Simulation summary

- tetragonal AgGaO2 (I-42d, no. 122): r²SCAN ab-plane hole mass 2.3 m_0
- tetragonal AlVO4 (I-4, no. 82): r²SCAN ab-plane hole mass 2.4 m_0, hole effective mass along c 2.8 m_0
- trigonal K3Mg2CdH9 (P-3m1, no. 164): r²SCAN ab-plane hole mass 0.60 m_0, hole effective mass along c 0.62 m_0
- orthorhombic Sr2InGaTe5 (Cmc2_1, no. 36): r2SCAN+rVV10 hole effective mass along c 0.52 m_0, hole effective mass along a 1.2 m_0, hole effective mass along the b axis 1.9 m_0
- BaGdAgSe2S (Cmcm): r2SCAN+rVV10 hole effective mass along a 0.45 m_0, hole effective mass along the b axis 0.93 m_0, hole effective mass along c 1.5 m_0
- triclinic PdTeBr2 (P-1, no. 2): r2SCAN+rVV10 effective hole mass 31° away from the [11−1] direction 0.56 m_0, effective hole mass 13° away from the [1−10] direction 1.7 m_0, effective hole mass 7° away from the [101] direction 4.0 m_0
- Ra3Cr2H12 (P-3m1): r²SCAN ab-plane hole mass 40 m_0
- tetragonal Na2CaUS4 (I-4m2, no. 119): r²SCAN ab-plane hole mass 3.2 m_0
- rhombohedral Ag3BiSe3 (R3c, no. 161): r2SCAN+rVV10 ab-plane hole mass 0.31 m_0, hole effective mass along c 0.62 m_0
- orthorhombic K2UO3S (Immm, no. 71): r²SCAN hole effective mass along the b axis 2.1 m_0, hole effective mass along a 8.3 m_0, hole effective mass along c 43 m_0
- orthorhombic LiInSiO4 (Pnma, no. 62): r²SCAN hole effective mass along the b axis 1.5 m_0, hole effective mass along c 9.8 m_0, hole effective mass along a 34 m_0
- trigonal KTlTcBr6 (P-31c, no. 163): r2SCAN+rVV10 ab-plane hole mass 0.73 m_0, hole effective mass along c 1.1 m_0
- monoclinic Ag6TeS2 (C2/c, no. 15): r²SCAN m* of holes at 9° from the c-axis 0.14 m_0, hole effective mass along the b axis 1.3 m_0, m_h at 9° to the (100) plane normal 5.0 m_0
- monoclinic CaN (C2/m, no. 12): r²SCAN hole band mass in a direction inclined at 32° to [100] 1.4 m_0, hole effective mass at 32° from the normal to the ab plane 1.6 m_0, hole effective mass along the b axis 2.6 m_0
- rhombohedral Li4Dy3YS8 (R-3m, no. 166): r²SCAN ab-plane hole mass 2.2 m_0, hole effective mass along c 0.45 m_0
- ilmenite-type CaSnO3: r²SCAN ab-plane hole mass 3.4 m_0, hole effective mass along c 4.1 m_0
- monoclinic Li5Ni5Sn2O12 (C2, no. 5): r2SCAN+U m_h at 29° to the (100) plane normal 4.6 m_0, effective hole mass 4° away from the [10−1] direction 16 m_0, hole effective mass along the b axis 35 m_0
- monoclinic Tl3TmY2S6 (C2/m, no. 12): r2SCAN+rVV10 effective mass of holes along c* 0.20 m_0, hole effective mass along the b axis 0.62 m_0, hole effective mass along a 0.62 m_0
- monoclinic NH4NaLi2(SO4)2 (C2, no. 5): r²SCAN hole effective mass along the b axis 5.1 m_0
- triclinic C12H13Br2N3Pd (P-1, no. 2): r2SCAN+rVV10 effective hole mass 4° away from the [1−10] direction 8.9 m_0, hole effective mass at 13° from the normal to the ab plane 24 m_0
- trigonal CsAgPtBr6 (P312, no. 149): r2SCAN+rVV10 ab-plane hole mass 11 m_0, hole effective mass along c 15 m_0
- C10H2Cl4F3NO2 (P-1): r2SCAN+rVV10 effective hole mass 9° away from the [10−1] direction 2.7 m_0, effective hole mass 21° away from the [1−10] direction 16 m_0, effective hole mass 27° away from the [111] direction 26 m_0
- C6H8O6U (P-1): r2SCAN+rVV10 effective hole mass 26° away from the [1−11] direction 17 m_0, effective hole mass 11° away from the [110] direction 19 m_0, effective hole mass 19° away from the [1−1−1] direction 35 m_0
- orthorhombic Al2GeSe4 (Cccm, no. 66): r²SCAN hole effective mass along c 0.30 m_0, hole effective mass along the b axis 0.63 m_0, hole effective mass along a 2.8 m_0
- orthorhombic C6H7NO3S (Pca2_1, no. 29): r2SCAN+rVV10 hole effective mass along c 11 m_0, hole effective mass along a 14 m_0
- orthorhombic Cs2RbPuO5 (Immm, no. 71): r²SCAN hole effective mass along c 1.6 m_0, hole effective mass along a 5.1 m_0, hole effective mass along the b axis 8.9 m_0
- orthorhombic Ba2RuO3 (Immm, no. 71): r²SCAN hole effective mass along a 2.1 m_0, hole effective mass along the b axis 3.1 m_0, hole effective mass along c 6.2 m_0
- Y2Ag3ScS6 (C2/m): r²SCAN m* of holes at 24° from the c-axis 0.35 m_0, hole effective mass along the b axis 0.93 m_0, effective hole mass 6° away from the [101] direction 1.8 m_0
- orthorhombic Rb4BrClF2 (Imma, no. 74): r2SCAN+rVV10 hole effective mass along a 1.2 m_0
- orthorhombic Cs2P2Se6 (Immm, no. 71): r2SCAN+rVV10 hole effective mass along a 0.52 m_0, hole effective mass along c 1.1 m_0, hole effective mass along the b axis 8.1 m_0
- triclinic K2Cu2Cl7 (P-1, no. 2): r2SCAN+rVV10 effective hole mass 25° away from the [101] direction 1.1 m_0, hole mass m_h at 16° off the b-axis 6.4 m_0, effective hole mass 29° away from the [1−1−1] direction 21 m_0
- orthorhombic CsZnNpSe3 (Cmcm, no. 63): r2SCAN+rVV10 hole effective mass along a 0.30 m_0, hole effective mass along the b axis 29 m_0, hole effective mass along c 30 m_0